Compound; Case; Theory; Remark; Result
chlorinated α-Al2O3(0001), with 5.1 terminal Cl and 5.1 bridging OH per nm²; "surface Al atom (bonded to 6 O; 3.6 Å below the surface's top heavy atom; one of 14 alike)"; PBEsol ΔSCF on r²SCAN+rVV10 geometries; "its lab check passed, but had no case like this; its calibration, in a metal, may not carry over"; core-level Al 2p3/2 binding energy (from the vacuum level, calibrated to one measured line) 80.70 eV
(0001)-oriented AlN with three-quarters of a monolayer of fluorine atoms, referenced to the topmost aluminum layer; "surface Al atom (bonded to F and 3 N; 1.7 Å below the adsorbate-free surface's top heavy atom) beside reacted AlMe2Cl (split into C2H6Al (on Al and F) and Cl (on Al)), adsorbed at a surface density of 1.00 × 10¹⁴ per cm²"; PBEsol ΔSCF on r²SCAN+rVV10 geometries; "its lab check passed, but had no case like this; the slab has an unscreened polarization field; the slab's own field lowers the top's lines by roughly 0.55 eV against the substrate's; its calibration, in a metal, may not carry over; other products may be lower"; core-level Al 2p3/2 binding energy (from the vacuum level of the adsorbate-free surface, calibrated to one measured line) 79.55 eV
clean (110) surface of NiAl; "surface Al atom (bonded to 6 Ni and 3 Al, and to Cl and W of the adsorbate; 0.1 Å above the adsorbate-free surface's top heavy atom) beside reacted WCl6 (split into Cl4W (on Al and Ni) and 2 × Cl (on Al and Ni)), adsorbed at a surface density of 1.08 × 10¹⁴ per cm²"; RPBE ΔSCF on r²SCAN+rVV10 geometries; "its lab check passed, but had no case like this; its calibration, in a metal, may not carry over; other products may be lower"; core-level Al 2p3/2 binding energy (from the Fermi level, calibrated to one measured line) 72.95 eV
clean (110) surface of RuAl; "surface Al atom (bonded to 6 Ru and 3 Al, and to O of the adsorbate; 0.1 Å above the adsorbate-free surface's top heavy atom) beside intact adsorbed HCHO, adsorbed at a surface density of 1.00 × 10¹⁴ per cm²"; RPBE ΔSCF on r²SCAN+rVV10 geometries; "its lab check passed, but had no case like this; its calibration, in a metal, may not carry over"; core-level Al 2p3/2 binding energy (from the Fermi level, calibrated to one measured line) 72.33 eV